Computed values

## In2Al4P3Sb3 in P3m1, -3% biaxial strain in the (11-20) plane
BEEF-vdW results
elastic strain energy: 17.57 meV/atom
average of the two in-plane principal stresses (tension taken as positive): -3.497 GPa